Relaxed structures from a DFT study of interstitial O near the interface of monoclinic HfO2(001) on amorphous SiO2

They can include metastable forms and reference structures, such as a clean host or a free molecule. Learned potentials proposed many of the starting structures, and made any amorphous part.

A periodic cell (Hf100O357Si78, charge +1, net moment 1 μB), relaxed in HSE06:
535
Lattice="11.5873 11.5557 0 -11.3424 11.5557 0 0 0 26.6217" pbc="T T T"
O 0.52 4.079 0.05
O -0.976 1.831 0.1
O 2.875 8.644 0.086
O -3.524 8.847 0.11
O 7.936 8.846 0.104
O -8.018 11.321 0.096
O 3.447 11.325 0.093
O -0.85 13.391 0.103
O 0.653 15.639 0.05
O 3.003 20.201 0.089
O 1.178 6.734 0.214
O 1.314 18.288 0.219
O -5.203 15.704 0.305
O 6.256 15.709 0.307
O -1.83 5.293 0.54
O 0.587 9.306 0.504
O -8.57 13.851 0.512
O 2.898 13.855 0.509
O -1.705 16.845 0.536
O 0.711 20.859 0.512
O -3.889 11.819 0.617
O 7.573 11.821 0.613
O -5.998 7.019 0.744
Hf -5.778 11.408 0.667
Hf 5.683 11.412 0.668
O 5.452 7.017 0.751
Hf 3.543 6.783 0.939
Hf 3.682 18.341 0.923
Hf -1.469 9.019 0.969
Hf -1.349 20.574 0.966
Hf 0.775 2.234 1.216
Hf -3.727 4.497 1.24
Hf 0.901 13.79 1.218
Hf -3.6 16.048 1.239
Hf -2.223 12.352 1.403
Hf 9.237 12.355 1.401
Hf -6.631 14.749 1.387
Hf 4.831 14.75 1.384
Hf 2.398 10.1 1.546
Hf 0.122 5.588 1.583
Hf -9.065 10.098 1.551
Hf 0.249 17.142 1.585
Hf -4.646 8.002 1.676
Hf 6.813 8 1.668
O 3.604 4.906 1.758
O -10.157 11.871 1.778
O 1.31 11.874 1.779
O -3.042 14.248 1.813
O 8.42 14.252 1.81
O 3.727 16.47 1.759
O -5.624 9.736 1.884
O 5.84 9.737 1.88
O -0.841 7.358 2.007
O -0.718 18.91 2.002
O -1.346 10.697 2.397
O 10.116 10.698 2.394
O -5.881 13.008 2.363
O 5.581 13.012 2.359
O 0.898 3.778 2.539
O -3.728 6.172 2.463
O 1.024 15.331 2.544
O -3.607 17.727 2.456
O -8.19 8.352 2.566
O 3.274 8.359 2.562
O -0.653 1.75 2.734
O -2.854 8.674 2.721
O 8.609 8.673 2.709
O -0.528 13.305 2.739
O 1.663 6.272 2.826
O -7.624 10.961 2.791
O 3.841 10.966 2.787
O -5.049 15.58 2.821
O 6.414 15.584 2.824
O 1.775 17.823 2.845
O -1.144 5.123 3.234
O -7.811 14.41 3.225
O 3.652 14.413 3.223
O -1.022 16.675 3.233
O 1.237 9.74 3.266
O -3.207 12.119 3.283
O 8.254 12.121 3.277
O 1.361 21.294 3.271
O -5.587 7.584 3.486
O 5.88 7.587 3.483
Hf -11.137 11.558 3.644
Hf 0.329 11.558 3.649
Hf 2.609 4.62 3.69
Hf -1.978 6.973 3.706
Hf -6.639 9.35 3.743
Hf 4.824 9.352 3.738
Hf -4.209 13.85 3.68
Hf 7.256 13.853 3.68
Hf 2.738 16.179 3.694
Hf -1.858 18.527 3.697
Hf -7.383 12.611 4.025
Hf 4.082 12.614 4.025
Hf -0.619 3.358 4.15
Hf 1.757 7.935 4.124
Hf -2.808 10.306 4.096
Hf 8.653 10.306 4.086
Hf 1.883 19.49 4.128
Hf -5.158 5.695 4.171
Hf -0.492 14.912 4.152
Hf -5.038 17.25 4.164
O -9.419 12.349 4.408
O 2.048 12.35 4.413
O -2.623 3.044 4.507
O 4.31 5.395 4.474
O -4.819 10.034 4.458
O 6.643 10.037 4.453
O -2.494 14.597 4.506
O 4.435 16.948 4.486
O -0.249 7.564 4.569
O -0.127 19.122 4.562
O -0.931 10.561 5.046
O 10.533 10.554 5.041
O -5.492 12.875 5.034
O 5.971 12.879 5.033
O 1.292 3.641 5.098
O -3.259 5.937 5.117
O 1.421 15.198 5.107
O -3.137 17.491 5.11
O -7.831 8.253 5.161
O 3.63 8.256 5.152
O -0.325 1.47 5.33
O 4.368 10.726 5.347
O -0.197 13.029 5.341
O 2.055 6.079 5.413
O -2.521 8.389 5.374
O -7.097 10.722 5.351
O -4.748 15.337 5.381
O 6.713 15.341 5.387
O 2.185 17.633 5.431
O -2.405 19.947 5.352
O 1.353 8.978 5.916
O -3.193 11.303 5.928
O 8.27 11.309 5.914
O -7.76 13.603 5.897
O 3.707 13.61 5.9
O 1.477 20.53 5.923
O -0.98 4.388 5.955
O 5.944 6.601 6.039
O -0.849 15.941 5.961
O -5.516 6.599 6.051
Hf 1.582 1.743 6.274
Hf -2.996 4.066 6.34
Hf -0.621 8.626 6.338
Hf -5.192 10.965 6.29
Hf 6.272 10.972 6.283
Hf 1.708 13.298 6.282
Hf -2.869 15.614 6.332
Hf -0.503 20.193 6.318
Hf 3.917 6.36 6.365
Hf 4.049 17.917 6.378
Hf -8.366 9.659 6.742
Hf 3.094 9.66 6.735
Hf -1.449 11.982 6.708
Hf 10.013 11.989 6.698
Hf -6.038 14.308 6.707
Hf 5.425 14.317 6.714
Hf 0.758 5.072 6.78
Hf -3.773 7.354 6.788
Hf 0.898 16.611 6.781
Hf -3.656 18.912 6.768
O -9.342 11.446 7.037
O 2.121 11.451 7.041
O 4.351 4.534 7.131
O -4.761 9.127 7.105
O 6.711 9.136 7.1
O -2.383 13.799 7.136
O 9.079 13.803 7.133
O -0.163 6.862 7.237
O 4.472 16.094 7.154
O -0.023 18.414 7.221
O -0.6 10.287 7.644
O -0.478 21.849 7.634
O 1.634 3.36 7.706
O -5.143 12.609 7.658
O 6.313 12.615 7.657
O 1.763 14.91 7.728
O -2.908 5.661 7.771
O -7.477 7.961 7.769
O 3.988 7.965 7.756
O -2.781 17.215 7.758
O 0.09 1.297 7.941
O -6.689 10.522 7.931
O 4.776 10.523 7.93
O 2.436 5.92 8.034
O -2.121 8.198 8.036
O 0.21 12.858 7.959
O -4.338 15.179 7.987
O 7.126 15.19 7.994
O -1.99 19.76 7.993
O 2.56 17.47 8.068
O 1.996 9.307 8.504
O 8.925 11.648 8.507
O -2.516 11.654 8.529
O -7.079 13.984 8.527
O 4.383 13.99 8.541
O 2.129 20.86 8.525
O -0.324 4.711 8.616
O -0.201 16.263 8.626
O -4.812 7.037 8.684
O 6.648 7.036 8.654
Hf -5.807 8.808 8.937
Hf 5.651 8.81 8.924
Hf -10.386 11.122 8.863
Hf 1.075 11.118 8.869
Hf -3.445 13.434 8.897
Hf 8.016 13.439 8.896
Hf 3.296 4.2 8.956
Hf 3.43 15.761 8.985
Hf -1.101 18.072 8.999
Hf -1.248 6.514 9.065
Hf 9.371 9.853 9.321
Hf -6.649 12.156 9.279
Hf 4.818 12.154 9.28
Hf 0.14 2.898 9.367
Hf -4.382 5.21 9.436
Hf 2.469 7.558 9.439
Hf -2.093 9.838 9.356
Hf 0.259 14.448 9.387
Hf -4.284 16.761 9.401
Hf 2.602 19.111 9.452
O -4.08 9.544 9.725
O 7.391 9.499 9.74
O -8.645 11.818 9.658
O 2.818 11.816 9.663
O -6.275 16.438 9.838
O -1.845 2.435 9.871
O 0.514 7.104 9.921
O -1.735 14.047 9.884
O 5.191 16.462 9.874
O 0.631 18.659 9.935
O -0.218 10.142 10.202
O -0.096 21.682 10.185
O 2.001 3.175 10.301
O -4.762 12.413 10.253
O 6.705 12.385 10.252
O 2.1 14.774 10.339
O -2.521 5.376 10.396
O -7.059 7.732 10.393
O 4.401 7.738 10.374
O -2.409 17.007 10.402
O 0.454 0.99 10.535
O -6.332 10.226 10.51
O 5.14 10.22 10.511
O 0.574 12.557 10.548
O 7.439 14.847 10.528
O -4.016 14.875 10.546
O 2.813 5.594 10.629
O -1.671 19.507 10.642
O -1.781 7.911 10.738
O 2.918 17.14 10.694
O 2.097 8.827 11.108
O 8.966 10.924 11.132
O -2.5 10.955 11.142
O -7.032 13.178 11.064
O 4.433 13.18 11.058
O 2.221 20.343 11.147
O -0.23 3.869 11.25
O -0.119 15.413 11.32
O -4.676 17.708 11.426
O -4.762 6.118 11.533
Hf -9.032 12.767 11.516
Hf 2.439 12.753 11.521
Hf -2.264 3.63 11.583
Hf 4.668 5.918 11.6
Hf 7.062 10.428 11.605
Hf -4.407 10.452 11.599
Hf -2.166 15.197 11.612
Hf 4.827 17.47 11.646
Hf 0.106 8.235 11.715
Hf 0.25 19.816 11.71
Hf -0.712 11.522 11.834
Hf 10.75 11.54 11.817
Hf 6.249 13.738 11.79
Hf -5.227 13.752 11.797
Hf -7.608 9.464 11.901
Hf 3.842 9.452 11.889
Hf 1.534 4.584 12.034
Hf -2.9 18.603 12.033
Hf 1.661 16.149 12.059
O -8.459 11.128 12.322
O 3.028 11.134 12.341
Hf -3.058 7.031 12.399
O 7.515 8.705 12.405
O -3.956 8.755 12.376
O -6.335 15.417 12.49
O 5.134 15.405 12.504
O 1.454 6.854 12.571
O -0.453 9.828 12.708
O 1.524 18.384 12.668
O -0.303 21.406 12.694
O 2.538 2.888 12.84
O -1.708 13.225 12.796
O 9.758 13.192 12.788
O 2.682 14.429 12.819
O -4.141 12.219 12.876
O 7.331 12.204 12.868
O -7.473 7.705 13.004
O 3.994 7.69 12.986
O 7.734 14.605 13.032
O -2.279 16.674 13.035
O -2.134 4.938 13.093
O -6.018 10.51 13.076
O 5.462 10.48 13.083
O -10.645 12.209 13.136
O 0.816 12.205 13.148
O -3.728 14.613 13.052
O -0.998 18.732 13.1
O -0.983 7.055 13.18
O 3.274 5.374 13.271
O 3.4 16.947 13.297
Si 4.126 14.63 13.54
Si -7.354 14.669 13.543
Si 2.706 6.868 13.589
O 4.913 13.131 13.588
O -6.561 13.159 13.593
Si -3.098 13.241 13.648
Si 8.371 13.241 13.635
O 0.117 16.544 13.553
Si 2.84 18.442 13.618
O 0.453 4.761 13.654
Si -0.895 5.567 13.949
Si -6.308 11.611 14.23
Si 5.163 11.585 14.23
O 1.029 15.936 14.246
Si -1.456 17.518 14.179
O 1.602 9.815 14.266
O 1.725 21.367 14.275
O -3.364 6.948 14.382
Si -10.624 11.283 14.451
Si 0.832 11.277 14.464
O -2.83 18.39 14.67
O 10.8 11.025 15.047
O 2.296 7.4 15.061
O -0.675 11.024 15.052
O 3.929 11.042 15.072
O -7.543 11.054 15.063
O 3.988 15.02 15.056
O -7.461 15.055 15.062
O 2.44 18.965 15.097
O -3.143 13.225 15.269
O 8.325 13.22 15.256
O -5.203 11.798 15.378
O 6.27 11.786 15.376
O -1.064 5.357 15.55
Si 1.614 8.795 15.539
O -2.494 9.127 15.599
O -1 16.926 15.642
Si 1.748 20.36 15.558
O -9.82 11.965 15.702
O 1.644 11.956 15.711
Si -3.207 7.667 15.798
O 8.98 9.189 15.771
O 0.072 8.657 15.972
Si -1.1 9.792 16.029
Si -2.949 19.256 16.035
O 0.199 20.21 15.99
Si -0.924 21.397 16.086
Si -4.453 12.93 16.235
Si 7.017 12.929 16.221
Si -8.556 11.136 16.3
Si 2.906 11.118 16.302
O -4.667 7.837 16.445
O -5.347 14.282 16.429
O 6.122 14.28 16.411
O 6.87 7.756 16.499
Si -6.741 15.123 16.494
Si 4.726 15.118 16.478
O -8.997 9.611 16.689
O 2.466 9.59 16.676
O 4.883 16.7 16.735
O 4.789 5.143 16.771
O -2.387 6.901 16.997
Si -1.178 5.838 17.089
Si -0.996 17.384 17.207
O -2.128 18.542 17.247
O 0.21 6.532 17.545
O -1.187 10.375 17.515
O -7.808 14.523 17.534
O 3.675 14.512 17.53
O 4.619 7.693 17.64
O 10.417 10.455 17.556
O -7.913 11.888 17.557
O 3.54 11.87 17.567
O 0.445 18.004 17.568
O -6.848 7.681 17.695
O -4.131 12.329 17.695
O 7.34 12.326 17.682
Si -5.344 8.308 17.814
Si 6.117 8.298 17.819
O 6.366 9.881 17.844
Si 4.241 6.135 17.932
O -5.117 9.895 17.884
Si 4.405 17.666 17.949
O 2.667 5.994 18.147
O -1.416 4.699 18.262
O -1.254 16.225 18.333
O 2.854 17.489 18.276
Si -8.251 13.238 18.391
Si 3.226 13.234 18.39
O 1.521 1.673 18.731
Si -4.407 11.081 18.723
Si 7.067 11.07 18.696
O 1.657 13.265 18.734
Si 1.24 6.377 18.772
Si 1.42 17.9 18.849
Si -1.367 10.618 19.087
Si 10.121 10.623 19.122
O 5.039 5.651 19.247
O -4.754 7.705 19.211
O 6.664 7.716 19.237
O 5.273 17.142 19.199
O 8.51 10.675 19.332
O -2.965 10.71 19.375
O -0.576 11.963 19.488
O 1.356 7.744 19.6
O 10.864 11.964 19.595
O 1.499 19.302 19.62
Si -0.708 4.404 19.726
O 0.691 5.216 19.747
O -7.341 13.267 19.704
O 4.144 13.256 19.698
Si -0.565 15.942 19.808
O 0.822 16.777 19.843
Si 0.428 1.486 19.917
O -0.678 9.412 19.921
O -5.486 11.38 19.881
O 5.991 11.359 19.86
Si 0.559 13.025 19.904
O -0.558 20.945 19.937
O -0.375 2.866 20.028
Si -5.24 6.419 20.057
Si 6.171 6.43 20.084
O -0.239 14.403 20.1
O -3.989 5.475 20.362
O -3.917 17.026 20.355
Si 0.762 8.931 20.491
O 1.867 10.125 20.463
O -9.62 10.152 20.474
Si 0.892 20.488 20.506
Si -6.49 12.334 20.7
Si 4.996 12.319 20.689
O -1.608 4.862 20.992
O -1.514 16.416 21.024
O 1.368 12.541 21.24
O -10.094 12.584 21.257
O -5.993 6.794 21.451
O 5.465 6.813 21.496
O -5.472 13.271 21.517
O 6.022 13.252 21.503
Si -3.079 5.01 21.607
Si -9.226 11.245 21.619
Si 2.257 11.218 21.607
O -7.62 11.539 21.581
O 3.862 11.525 21.568
Si -2.997 16.573 21.604
O 0.576 8.479 22.04
O -6.109 15.746 21.989
O 5.376 15.73 21.968
O 0.715 20.031 22.053
O 7.904 15.147 22.177
O -3.585 15.155 22.182
Si 6.402 14.543 22.373
Si -5.085 14.555 22.387
Si 5.169 17.233 22.541
Si 5.031 5.689 22.575
O -3.131 6.18 22.747
O -3.048 17.75 22.736
O -9.717 10.599 23.044
O 1.769 10.579 23.035
O 3.534 5.813 23.1
O 3.674 17.357 23.076
Si 0.772 9.321 23.405
Si 0.892 20.882 23.414
O -5.46 5.824 23.835
O -0.659 9.82 23.943
O -5.294 14.027 23.911
O 6.178 14.019 23.898
O -5.354 17.379 23.87
O -0.549 21.364 23.942
Si -4.074 6.595 24.013
Si -3.967 18.157 24.021
O -4.355 8.156 24.267
O 7.093 8.162 24.268
O 10.255 12.245 24.326
O -1.211 12.253 24.331
O -0.229 2.973 24.414
O 1.685 4.69 24.358
O -0.095 14.533 24.415
O 1.818 16.255 24.355
O -3.167 10.389 24.483
O 8.29 10.392 24.48
Si 3.338 16.727 24.538
Si 3.2 5.168 24.555
O 1.335 8.382 24.593
O -7.821 12.975 24.589
O 3.646 12.978 24.584
O 1.461 19.949 24.601
O -0.786 5.48 24.764
Si -1.644 10.757 24.793
Si 9.815 10.752 24.79
O -0.654 17.038 24.763
Si -6.551 13.981 24.9
Si 4.922 13.98 24.89
O -7.229 15.433 24.928
O 4.248 15.435 24.913
Si 0.316 4.35 25.063
Si 0.45 15.911 25.063
Si -0.375 1.602 25.204
Si -0.249 13.163 25.206
O -3.346 6.019 25.349
Si -4.183 9.411 25.291
Si 7.274 9.416 25.29
O -3.218 17.581 25.344
O 3.441 6.212 25.704
O -5.51 10.204 25.706
O 5.948 10.21 25.706
O -10.219 12.624 25.68
O 1.249 12.626 25.68
O 3.581 17.773 25.687
Si -1.795 6.202 25.79
Si -1.667 17.757 25.787
O -1.332 7.707 26.013
Si -8.584 12.644 25.982
Si 2.884 12.649 25.978
O -1.204 19.262 26.014
Si 1.379 8.21 26.19
Si 1.505 19.767 26.197
O -1.489 10.758 26.412
O 9.973 10.753 26.408
O -6.147 13.38 26.371
O 5.321 13.384 26.364
